Simulation summary

Q: What does r²SCAN + spin-orbit coupling give for holes in monoclinic barium bismuth oxide Ba5Bi2O10 (space group Cc) (remark: The holes are so heavy that they may hop rather than move in bands, which the calculation assumes)?
A: The Seebeck coefficient at 600 K (doping 1e+18 per cm³) is 840 μV/K, the Seebeck coefficient at 600 K (doping 1e+19 per cm³) is 641 μV/K, the Seebeck coefficient at 600 K (doping 1e+20 per cm³) is 443 μV/K and the Seebeck coefficient at 600 K (doping 1e+21 per cm³) is 249 μV/K.

Q: What does r²SCAN+U give for the Gd 3d5/2 core level of GdTiO3 (space group Pnma)?
A: The binding energy from the valence band top is 1187.09 eV.

Q: What does r2SCAN give for tetragonal intermetallic La6PdAu (space group I4/mmm)?
A: The field gradient Vzz (Au) is -4.66 ×10²¹ V/m² and the field gradient's asymmetry (Au) is 0.00.

Task: estimate the B3LYP result for hcp Y (space group P63/mmc).
Answer: spin moment of Y 0.37 μB